tetragonal Ni<sub>3</sub>Al (#139) by r²SCAN -> density of states within about 0.2 eV of the Fermi level 1.291 states/eV per atom, mean Fermi velocity 1.797 10⁵ m/s
orthorhombic La<sub>2</sub>ZrScGe<sub>2</sub> (#71), pressure: 4 GPa by vdW-DF2 -> density of states within about 0.2 eV of the Fermi level 1.315 states/eV per atom
cubic MgZrRu<sub>4</sub> (#216), +3% biaxial strain parallel to (001) by LDA (VWN) -> density of states within about 0.2 eV of the Fermi level 1.141 states/eV per atom
tetragonal W<sub>2</sub>Pt (#140) by N12 -> density of states within about 0.2 eV of the Fermi level 0.654 states/eV per atom